Crystal; System; Theory; Remark; Oxygen-17 quadrupolar coupling C_Q [MHz]
amorphous Ga-Zn-O with Ga:Zn = 1:1; "O atom (bonded to 4 Zn; 3.63 Å from the defect) at interstitial H (charge -1; as a hydroxyl; nearest metals Zn at 2.5 Å, Zn at 2.6 Å, Zn at 3.0 Å, Ga at 3.0 Å and Zn at 3.2 Å)"; HSE06 on r²SCAN geometries; "such values missed their lab check; a learned potential made the glass; metals trap two of the electrons"; 1.98